reconstructed amorphous InGaZnO₄ with OH, then OH replaced by Cl at 3.4 per nm², recoil ejection of Zn from the surface, kick along the outward normal to the Zn atom, which has 3 Zn-O and 1 Zn-Cl bonds to the surface and lies 1.79 Å below the highest atom, 1.16 nm² cell at 0 K, one trajectory after a recoil of 14.59 eV, the departing fragment being the kicked atoms with any ligands that hung on them, less any that have broken away; r2SCAN molecular dynamics (remark: a learned potential made the glass); largest surface-ward force on the departing fragment 3.57 eV/Å; rise of the departing fragment at the maximum attractive force 2.96 Å